Calculated properties

PdBe (P213), (111) surface by r2SCAN meta-GGA → surface formation energy 1.75 J/m²
BeB₁₀C₄(10-1) slab (C2) by r2SCAN meta-GGA → surface formation energy 2.37 J/m²
ZnWN2 (P63mc), (10-12) surface by r2SCAN meta-GGA → surface formation energy 2.32 J/m²
LaCoSi₂(010) slab (Cmcm) by r2SCAN meta-GGA → surface formation energy 1.41 J/m²
Fe₈Al(3-2-12) slab (R-3) by r2SCAN meta-GGA → surface formation energy 2.62 J/m²
Cs₅CI₄(21-1) slab (P-1) by r2SCAN meta-GGA → surface formation energy 0.13 J/m²
BaMnO₂(010) slab (Imma) by r2SCAN meta-GGA → surface formation energy 0.76 J/m²
CaBe₅P₄(001) slab (P2₁/c) by r2SCAN meta-GGA → surface formation energy 0.50 J/m²